Calculated properties

[PBEsol] ordered Sn2.5Ge0.5C2 (space group Cm, No. 8): computed band gap = 0.00 eV
[r2SCAN] Pt4NiPd3Si4 (space group I-42m): computed band gap = 0.00 eV
[HSE12s+SOC] HfMo2CN2 (space group I4mm): computed band gap = 0.00 eV
[HISS] CuLi4Si (space group P4/mmm, No. 123), at the lattice parameters of Au4CuSi: computed band gap = 0.00 eV
[HSE06] InYI4 (space group C2/m, No. 12): computed band gap = 1.79 eV
[HSE06] B2PAs (space group P-4m2, No. 115), under 4 GPa pressure: computed band gap = 1.78 eV
[r²SCAN+D3(BJ)-ATM] Sc2ZrIn (space group P4/mmm), -2% biaxial strain in the (001) plane: computed band gap = 0.00 eV
[HSE06] GaSiS (space group R-3m, No. 166): computed band gap = 1.75 eV
[PBEsol+D3(BJ)] InHgRbBr6 (space group P312, No. 149), at the lattice parameters of CsHgInBr6 (remark: doubtful: a control may not isolate what it is meant to, or may not be quite as described): computed band gap = 2.06 eV
[rVV10] rocksalt VC, +3.38% shear, axes [110] and [001]: computed band gap = 0.00 eV; vs experimental value: unstrained VC (NaCl type, Fm-3m): band gap = 0 eV (a metal, no gap)
[GW (G0W0@HSE06)] Ga2BP3 (space group P3m1, No. 156), under uniaxial strain of -2.4% in the [0001] direction: computed band gap = 1.86 eV
[HSE12s] SrPdNi4 (space group P-6m2): computed band gap = 0.00 eV